Y2Pt3Al4Si (P-4m2) by DFT (r2SCAN) -> imaginary part of the interband dielectric function at 0.5 eV 53, imaginary part of the interband dielectric function at 0.75 eV 43, imaginary part of the interband dielectric function at 1 eV 39, imaginary part of the interband dielectric function at 1.25 eV 25, imaginary part of the interband dielectric function at 1.5 eV 16, imaginary part of the interband dielectric function at 2 eV 16
tetragonal Ti₅MnAl₂ (I4/mmm, no. 139) by DFT (r2SCAN) -> imaginary part of the interband dielectric function at 0.5 eV 41, imaginary part of the interband dielectric function at 0.75 eV 38, imaginary part of the interband dielectric function at 1 eV 33, imaginary part of the interband dielectric function at 1.25 eV 35, imaginary part of the interband dielectric function at 1.5 eV 29, imaginary part of the interband dielectric function at 2 eV 27
cubic TiFeNiSn (F4̄3m, no. 216) by DFT (r2SCAN) -> imaginary part of the interband dielectric function at 3 eV 17, imaginary part of the interband dielectric function at 5 eV 9.5
monoclinic Dy₄Ni₂InGe₄ (C2/m, no. 12) by DFT (r2SCAN) -> imaginary part of the interband dielectric function at 0.5 eV 33, imaginary part of the interband dielectric function at 0.75 eV 24, imaginary part of the interband dielectric function at 1 eV 26, imaginary part of the interband dielectric function at 1.25 eV 25, imaginary part of the interband dielectric function at 1.5 eV 22, imaginary part of the interband dielectric function at 2 eV 21
tetragonal Ca₂Pt₃GaGe₄ (P4̄m2, no. 115) by DFT (r2SCAN) -> imaginary part of the interband dielectric function at 3 eV 8.6, imaginary part of the interband dielectric function at 5 eV 6.7
tetragonal Nb₂AlSb₃ (P4̄m2, no. 115) by DFT (r2SCAN) -> imaginary part of the interband dielectric function at 3 eV 22, imaginary part of the interband dielectric function at 5 eV 19
orthorhombic HfTa₄B₆ (Cmmm, no. 65) by DFT (r2SCAN) -> imaginary part of the interband dielectric function at 3 eV 13, imaginary part of the interband dielectric function at 5 eV 11
orthorhombic BaCaCuGe₂Si (Fmmm, no. 69) by DFT (r2SCAN) -> imaginary part of the interband dielectric function at 0.5 eV 29, imaginary part of the interband dielectric function at 0.75 eV 18, imaginary part of the interband dielectric function at 1 eV 8.7, imaginary part of the interband dielectric function at 1.25 eV 8.4, imaginary part of the interband dielectric function at 1.5 eV 11, imaginary part of the interband dielectric function at 2 eV 17
orthorhombic Ti₃MoPd (Cmcm, no. 63) by DFT (r2SCAN) -> imaginary part of the interband dielectric function at 0.5 eV 85, imaginary part of the interband dielectric function at 0.75 eV 76, imaginary part of the interband dielectric function at 1 eV 55, imaginary part of the interband dielectric function at 1.25 eV 47, imaginary part of the interband dielectric function at 1.5 eV 41, imaginary part of the interband dielectric function at 2 eV 34
ScMg2Zr (P4/mmm) by DFT (r2SCAN) -> imaginary part of the interband dielectric function at 0.5 eV 28, imaginary part of the interband dielectric function at 0.75 eV 33, imaginary part of the interband dielectric function at 1 eV 26, imaginary part of the interband dielectric function at 1.25 eV 25, imaginary part of the interband dielectric function at 1.5 eV 27, imaginary part of the interband dielectric function at 2 eV 26
monoclinic Ti₂NiP (P2₁/m, no. 11) by DFT (r2SCAN) -> imaginary part of the interband dielectric function at 0.5 eV 66, imaginary part of the interband dielectric function at 0.75 eV 57, imaginary part of the interband dielectric function at 1 eV 32, imaginary part of the interband dielectric function at 1.25 eV 23, imaginary part of the interband dielectric function at 1.5 eV 22, imaginary part of the interband dielectric function at 2 eV 18
monoclinic Y₂Ni₆Ga (C2/m, no. 12) by DFT (r2SCAN) -> imaginary part of the interband dielectric function at 3 eV 13, imaginary part of the interband dielectric function at 5 eV 6.7
Ba2Mg12Al5 (R-3m) by DFT (r2SCAN) -> imaginary part of the interband dielectric function at 3 eV 7.8, imaginary part of the interband dielectric function at 5 eV 1.8
tetragonal CrRh₅Pt₂ (I4/mmm, no. 139) by DFT (r2SCAN) -> imaginary part of the interband dielectric function at 3 eV 18, imaginary part of the interband dielectric function at 5 eV 4.6
tetragonal VFe₆Si (P4/mmm, no. 123) by DFT (r2SCAN) -> imaginary part of the interband dielectric function at 3 eV 18, imaginary part of the interband dielectric function at 5 eV 8.8
monoclinic La₆Ge₂SiTe₃ (C2/m, no. 12) by r2SCAN+rVV10 -> imaginary part of the interband dielectric function at 3 eV 9.7, imaginary part of the interband dielectric function at 5 eV 9.4
LaMgZr2 (P4mm) by DFT (r2SCAN) -> imaginary part of the interband dielectric function at 3 eV 12, imaginary part of the interband dielectric function at 5 eV 4.9
NbAu (P4/mmm) by DFT (r2SCAN) -> imaginary part of the interband dielectric function at 0.5 eV 58, imaginary part of the interband dielectric function at 0.75 eV 39, imaginary part of the interband dielectric function at 1 eV 31, imaginary part of the interband dielectric function at 1.25 eV 25, imaginary part of the interband dielectric function at 1.5 eV 22, imaginary part of the interband dielectric function at 2 eV 17
orthorhombic Ca₃Ag₂Zn (Cmmm, no. 65) by DFT (r2SCAN) -> imaginary part of the interband dielectric function at 0.5 eV 22, imaginary part of the interband dielectric function at 0.75 eV 10, imaginary part of the interband dielectric function at 1 eV 5.1, imaginary part of the interband dielectric function at 1.25 eV 2.8, imaginary part of the interband dielectric function at 1.5 eV 2.8, imaginary part of the interband dielectric function at 2 eV 6.3
orthorhombic LaYMg (Cmcm, no. 63) by DFT (r2SCAN) -> imaginary part of the interband dielectric function at 3 eV 8.4, imaginary part of the interband dielectric function at 5 eV 3.6
Hf2IrCu (Fm-3m) by DFT (r2SCAN) -> imaginary part of the interband dielectric function at 3 eV 6.1, imaginary part of the interband dielectric function at 5 eV 15
cubic Te₃Se (Im3̄m, no. 229) by r2SCAN+rVV10 -> imaginary part of the interband dielectric function at 3 eV 0.68, imaginary part of the interband dielectric function at 5 eV 0.18
orthorhombic Mn₂Fe (Cmcm, no. 63) by DFT (r2SCAN) -> imaginary part of the interband dielectric function at 3 eV 16, imaginary part of the interband dielectric function at 5 eV 7.7
orthorhombic BaSnBi (Immm, no. 71) by r2SCAN+rVV10 -> imaginary part of the interband dielectric function at 0.5 eV 38, imaginary part of the interband dielectric function at 0.75 eV 19, imaginary part of the interband dielectric function at 1 eV 18, imaginary part of the interband dielectric function at 1.25 eV 19, imaginary part of the interband dielectric function at 1.5 eV 16, imaginary part of the interband dielectric function at 2 eV 14